Simulation summary

r2SCAN on r2SCAN+rVV10 geometries gives a surface Si atom (bonded to 2 Si and Ge, and to N of the adsorbate; 0.7 Å below the adsorbate-free surface's top heavy atom) beside intact adsorbed NH3 on bare Si0.5Ge0.5(100), with buckled dimers (p(2×2)) (coverage 0.82 per nm²) (remark: one random arrangement of the alloy) a Bader charge of Si (ground state) of 0.23 e and a Bader charge of Si (with the core hole, counting its charge) of -0.47 e.
DD-r2SCAN gives a complex of Ta on the Hf site and La on the Hf site (Ta_Hf–La_Hf) in orthorhombic HfO₂ in Pca2₁ (in its lowest form at each charge) (remark: not checked against measurements) a relaxation volume (charge -3, Fermi level at the valence band top) of 18.1 Å³ and a relaxation volume (charge -3, Fermi level at the conduction band bottom) of 12.7 Å³.
HISS predicts that C replacing O, plus added H, near the interface of an amorphous Al₂O₃ layer on amorphous In₃GaZn₂O₈ (2.3 Å into the amorphous In3GaZn2O8 from interface 1) (remark: one site in one model; a metastable level in HSE06; the glass itself may hold the carrier; the same calculation in HSE06 missed its lab check) has a transition level above valence band of amorphous In3GaZn2O8 (0/-1) of 2.84 eV.
r2SCAN ΔSCF on r2SCAN+rVV10 geometries gives a surface Sn atom (bonded to 5 O, and to O of the adsorbate; 1.5 Å below the adsorbate-free surface's top heavy atom; one of 2 alike) beside reacted hexafluoroacetylacetone (enol) (split into C5HF6O2 (on Sn) and H (on O)) on pristine rutile SnO₂(110) (coverage 0.78 per nm²) (remark: its lab check passed, but had no case like this; other products may be lower) a core-level Sn 3d5/2 binding-energy shift (relative to the substrate's own line) of 0.29 eV, an initial-state part of the Sn 3d5/2 shift (relative to the substrate's own line) of 0.19 eV and a final-state (screening) part of the Sn 3d5/2 shift (relative to the substrate's own line) of 0.10 eV.
RPBE on rescaled rev-vdW-DF2 geometries gives substitutional Ir at a top-layer Al site of the Al-terminated Al₃Ta(110) surface (remark: the same calculation in rev-vdW-DF2 missed its lab check on pure metals) a substitution energy (Ir taken from solid Ir, Al returned to solid Al) of 0.00 eV and a segregation energy (from the like site 5.3 Å deep, negative if this site is favored) of 0.22 eV.
LAK ΔSCF on r2SCAN geometries gives a W atom (bonded to 1 H at 1.86 Å and 10 W at 2.69 to 3.28 Å; bonded to the added H; 3.1 Å into the electrode from the electrode's outer plane that the polarization points towards) at interstitial H (3.1 Å into the electrode from the electrode's outer plane that the polarization points away from) in a stack of o-phase Hf₀.₅Zr₀.₅O₂ with W(001) top and bottom electrodes and 6.0 added O per nm² (remark: atoms' shifts narrowly missed their lab check; one small model of the interface; the stack has a lower, rebuilt form) a core-level W 4f binding-energy shift (relative to the same atom without the defect) of 0.13 eV.
r2SCAN predicts that an O atom (bonded to 4 In; 3.06 Å from the defect) at an O vacancy (charge +2; the missing O was bonded to 3 In; nearest metals In at 2.3 Å, In at 2.3 Å, In at 2.6 Å, In at 3.0 Å and In at 3.5 Å) in In₂O₃ in the amorphous state (remark: such values missed their lab check; a learned potential made the glass; includes a lasting rearrangement of the glass) has a quadrupole coupling C_Q of ¹⁷O of 1.98 MHz and a field-gradient asymmetry η of 0.78.
PBEsol on HSE06 geometries gives a complex of Si on the Zr site and Ge on the Zr site (Si_Zr–Ge_Zr) in m-ZrO₂ (charge +1, spin 1/2, about C1 symmetry, nucleus: O with 1 Si at 1.67 Å and 2 Zr at 2.44 to 2.61 Å, 2.14 Å from the atom with the most spin) an isotropic ¹⁷O hyperfine coupling a of -50.8 MHz, an axial ¹⁷O hyperfine coupling b (A∥ = a + 2b) of -60.1 MHz, a quadrupole coupling eQVzz/h of ¹⁷O of 6.08 MHz and a net spin on the atom (in its Voronoi cell) of 0.381 electrons.
HSE06 gives Ga on Si's site next to interstitial Ni in diamond cubic Si in Fd-3m (charge 0, spin 1/2, about Cs symmetry, nucleus: Ni with 5 Si at 2.31 to 2.36 Å and 1 Ga at 2.37 Å, part of the defect and with the most spin) a net spin on the atom (in its Voronoi cell) of 0.465 electrons, a net s spin on the atom (in its PAW sphere) of 0.001 electrons, a net p spin on the atom (in its PAW sphere) of -0.002 electrons and a net d spin on the atom (in its PAW sphere) of 0.493 electrons.
rev-vdW-DF2 gives the band of the antisymmetric Si-N stretch of NH bonded to two Si (mixed with the bend of OH bonded to Si; one mode per cell) at the reacting site after the step O-H* + HfCl4 → O-HfCl3* + HCl on (0001) surface of β-Si₃N₄ bearing 6.0 OH and 6.0 NH per square nanometer (1.5 nm² cell) (remark: not checked against measurements; the product may have lower forms) an infrared intensity (per cell, field normal to the surface) of 0.1 km/mol.
RPBE at r2SCAN's lattice predicts that a complex of a vacancy on the As sublattice and C on the As site (V_As–C_As) in zinc-blende AlAs (charge 0, Cs symmetry, local vibrational mode: the 3rd highest of 11 found about its light atoms, mainly a stretch of Al-C) (remark: the defect has a further local mode, which wasn't calculated) has a harmonic wavenumber (64-site cell, one k-point) of 571 cm-1.
DD-RSH-CAM predicts that Be on the Zn site (Be_Zn) in tetragonal ordered Mg₀.₅Zn₀.₅Se in P4̄m2 (an ordered alloy) has a distance from the Be atom to its nearest neighbour, Se (charge +2) of 2.17 Å, a displacement of the Be atom from the lattice site (charge +2) of 0.41 Å, a distance from the Be atom to its nearest neighbour, Se (charge 0) of 2.28 Å and a displacement of the Be atom from the lattice site (charge 0) of 0.00 Å.